First-principles data

We ran r²SCAN+rVV10 on a free-standing 2D crystal of Pb2FeC6N6 (P-3) (1L) and found that its cleaving energy is 0.69 J m⁻².
We ran HSE on Cu2CsCl2I (P21/m) and found that its mean atomic volume is 30.9 Å³/atom.